Na₂Co(SeO₄)₂·2H₂O [P1̄] by r²SCAN+U => net moment 0.00 μB per atom